Calculated properties

Q: What does PET-MAD-S 1.6 (machine-learned potential) give for TaW2 (Fmmm)?
A: The formation energy is 0.0 eV/atom.

Q: What does PBE+D3(BJ) give for SnVS₄ (P2/m)?
A: The formation energy is -0.6 eV/atom.

Task: estimate the vdW-DF result for a sheet of SnTiS₄ (P2/m) (layer number N = 1).
Answer: formation energy -0.9 eV/atom

Task: estimate the PBE result for NiAl5 (C2/m).
Answer: formation energy -0.2 eV/atom